Compound & System & Theory & Remark & Result \\
\hline
α-cristobalite SiO$_2$(101) slab bearing 4.9 single silanols (≡Si-OH) per square nanometer of surface & band of the bend of CH bonded to two C and Hf (mixed with the C-C stretch of CH bonded to two C and Hf; the 3rd highest in wavenumber of 6 such; 4 modes per cell) at the reacting site after the step O-H* + HfCp2Cl2 → O-Hf(C5H5)2Cl* + HCl, 1.6 nm² surface cell & r2SCAN+rVV10 & not checked against measurements; the product may have lower forms & infrared intensity (per cell, field normal to the surface) 3.8 km/mol \\
Cl substituting for Si at the coincidence interface of tetragonal MoSi$_2$(110) with TiN(001) & A = 1.06 nm² per solute, coincidence lattice of 6:12 surface meshes, azimuthal rotation 1.7°, TiN strained by 2.7% and -3.8% & DFT (PBEsol) & the same calculation in r2SCAN missed its lab check; an idealized interface, with no sites tried inside the TiN & Rice-Wang change in the work of separation per solute atom (negative if embrittling) (solute on the MoSi2 fracture surface) -1.97 eV \\
diamond cubic Si & $\mathrm{Pt_{i}}$, net magnetization 1 μB (q = +1), 0 μB (q = 0) & HISS & - & mass-weighted displacement ΔQ between the charge states (+1/0) 2.15 amu^½ Å; largest displacement of an atom between the charge states (+1/0) 0.15 Å \\
amorphous In-Zn oxide (In:Zn = 1:5) & Zn atom (neighbours O at 1.98, 1.98 and 2.05 Å; H at 1.74 Å; nearest metal Zn at 2.89 Å; 1.74 Å from the defect) at an O vacancy holding one H (charge -1; as H on metal; the missing O was bonded to 1 In and 3 Zn; nearest metals Zn at 1.9 Å, Zn at 2.0 Å, Zn at 2.1 Å, In at 2.6 Å and Zn at 3.1 Å) & HSE06 on r2SCAN geometries & such values missed their lab check; a learned potential made the glass; metals trap two of the electrons, and in HSE06 such forms are almost never as stable as charge +1; the sign means little, as η is near 1 & quadrupole coupling C_Q of ⁶⁷Zn -11.7 MHz; field-gradient asymmetry η 0.93 \\